Simulation summary

tetragonal GeO<sub>4</sub>Ti (I-4, #82) (+1.5% biaxial strain in the (001) plane) was studied in r²SCAN, where its strain energy equals 0.526 meV atom⁻¹ and its direction-averaged in-plane stress σ<sub>ip</sub> (positive for tension) equals 0.239 GPa. pyrite-type O<sub>2</sub>Pb (+4.5% uniaxial strain along [001]) was studied in GGA-PBEsol, where its strain energy equals 10.45 meV atom⁻¹ and its σ (uniaxial, tension positive) equals 5.890 GPa. Within EAM (force field), monoclinic Co<sub>2</sub>AgNi<sub>5</sub> intermetallic (P2, #3) (+0.75% biaxial strain in the (001) plane) is found to have a strain energy of 1.119 meV atom⁻¹ and a direction-averaged in-plane stress σ<sub>ip</sub> (positive for tension) of 1.950 GPa. orthorhombic Sc<sub>2</sub>Te<sub>3</sub> (scandium telluride) (Fddd, #70) (+0.5% biaxial strain in the (100) plane) was studied in vdW-DF2, where its strain energy equals 0.272 meV atom⁻¹ and its direction-averaged in-plane stress σ<sub>ip</sub> (positive for tension) equals 0.334 GPa. Within PET-OMAD-S (machine-learned potential), TiCr2 (Fd-3m) (+1.2% uniaxial strain along [111]) is found to have a strain energy of 0.756 meV atom⁻¹ and a σ (uniaxial, tension positive) of 1.655 GPa. tetragonal Co<sub>2</sub>Pt<sub>4</sub>AuCu intermetallic (P4mm, #99) (+3% biaxial strain in the (110) plane) was studied in GGA-PBEsol (remark: doubtful), where its strain energy equals 17.10 meV atom⁻¹. Within GGA-PBEsol, orthorhombic HfZr<sub>2</sub>TiO<sub>8</sub> (hafnium zirconium titanium oxide) (C222, #21) (-3% biaxial strain in the (010) plane) is found to have a strain energy of 20.50 meV atom⁻¹ and a direction-averaged in-plane stress σ<sub>ip</sub> (positive for tension) of -8.001 GPa. cubic Au<sub>12</sub>Zn<sub>3</sub>Cu intermetallic (Im-3m, #229) (+1.2% biaxial strain in the (001) plane) was studied in PET-OMAD-S (machine-learned potential), where its strain energy equals 1.337 meV atom⁻¹ and its direction-averaged in-plane stress σ<sub>ip</sub> (positive for tension) equals 1.099 GPa. tetragonal SnPb<sub>2</sub>Si<sub>13</sub> (tin lead silicide) (P-42m, #111) (+2.4% biaxial strain in the (001) plane, other dimensions held) was studied in GFN1-xTB (tight binding), where its strain energy equals 12.80 meV atom⁻¹ and its direction-averaged in-plane stress σ<sub>ip</sub> (positive for tension) equals 3.211 GPa. Within PET-OMAD-S (machine-learned potential), orthorhombic Cl<sub>3</sub>IO<sub>8</sub>Rb<sub>4</sub> (Imm2, #44) (+1% uniaxial strain along [010]) is found to have a strain energy of 0.139 meV atom⁻¹ and a σ (uniaxial, tension positive) of 0.212 GPa. monoclinic PdSe<sub>2</sub> (palladium selenide) (P2<sub>1</sub>/c, #14) (-3% biaxial strain in the (010) plane, other dimensions held) was studied in r2SCAN+rVV10, where its strain energy equals 16.96 meV atom⁻¹ and its direction-averaged in-plane stress σ<sub>ip</sub> (positive for tension) equals -4.350 GPa. orthorhombic CGe<sub>2</sub>Si<sub>11</sub> (Imm2, #44) (+2.4% biaxial strain in the (100) plane, other dimensions held) was studied in MACE-MPA-0 (machine-learned potential), where its strain energy equals 13.52 meV atom⁻¹ and its direction-averaged in-plane stress σ<sub>ip</sub> (positive for tension) equals 4.454 GPa. tetragonal Ti<sub>4</sub>Mn<sub>3</sub>Fe intermetallic (P4/mmm, #123) (+2% biaxial strain in the (100) plane) was studied in r²SCAN (remark: doubtful), where its strain energy equals 11.66 meV atom⁻¹. monoclinic Ba<sub>5</sub>SnS<sub>6</sub> (barium tin sulfide) (C2/m, #12) (-1.5% biaxial strain in the (100) plane) was studied in PET-OMat-S (machine-learned potential), where its strain energy equals 3.166 meV atom⁻¹ and its direction-averaged in-plane stress σ<sub>ip</sub> (positive for tension) equals -1.071 GPa. Cs4K2SbP (P-6m2) (-1% uniaxial strain along [0001]) was studied in PET-OMAD-S+D3(BJ) (machine-learned potential), where its strain energy equals 0.354 meV atom⁻¹ and its σ (uniaxial, tension positive) equals -0.296 GPa. Within GGA-PBEsol, trigonal GeSi<sub>5</sub> (P-3m1, #164) (+2% uniaxial strain along [0001]) is found to have a strain energy of 4.302 meV atom⁻¹ and a σ (uniaxial, tension positive) of 3.362 GPa. Within SCAN+rVV10, hexagonal Mg<sub>4</sub>IrPtAl<sub>2</sub> intermetallic (P-6m2, #187) (+2% biaxial strain in the (0001) plane) (remark: doubtful) is found to have a strain energy of 9.690 meV atom⁻¹. Within MACE-MPA-0 (machine-learned potential), trigonal CaCl<sub>6</sub>CsSb (P312, #149) (-0.5% biaxial strain in the (0001) plane) is found to have a strain energy of 0.159 meV atom⁻¹ and a direction-averaged in-plane stress σ<sub>ip</sub> (positive for tension) of -0.129 GPa. cubic Laves phase Au<sub>2</sub>Pb (-0.5% biaxial strain in the (001) plane) was studied in PET-OMat-S (machine-learned potential), where its strain energy equals 0.086 meV atom⁻¹ and its direction-averaged in-plane stress σ<sub>ip</sub> (positive for tension) equals -0.117 GPa. Within MACE-MPA-0 (machine-learned potential), HfZrTa4Mo2C6 (Pm) (+1.5% biaxial strain in the (010) plane) is found to have a strain energy of 8.913 meV atom⁻¹ and a direction-averaged in-plane stress σ<sub>ip</sub> (positive for tension) of 7.510 GPa. Within MACE-MPA-0 (machine-learned potential), trigonal Fe<sub>2</sub>Co intermetallic (P-3m1, #164) (-2.4% biaxial strain in the (0001) plane) is found to have a strain energy of 18.89 meV atom⁻¹ and a direction-averaged in-plane stress σ<sub>ip</sub> (positive for tension) of -11.05 GPa. Within GGA-PBEsol, tetragonal HgK<sub>2</sub>SiTe<sub>4</sub> (I-42m, #121) (-0.75% uniaxial strain along [001]) is found to have a strain energy of 0.268 meV atom⁻¹ and a σ (uniaxial, tension positive) of -0.346 GPa. Within PET-OMat-S (machine-learned potential), η2-AlCu (+1.5% biaxial strain in the (001) plane) is found to have a strain energy of 4.022 meV atom⁻¹ and a direction-averaged in-plane stress σ<sub>ip</sub> (positive for tension) of 2.992 GPa. α-cristobalite GeO2 (P41212) (+2.4% biaxial strain in the (100) plane) was studied in MACE-MPA-0+D3(BJ) (machine-learned potential), where its strain energy equals 2.806 meV atom⁻¹ and its direction-averaged in-plane stress σ<sub>ip</sub> (positive for tension) equals 1.182 GPa.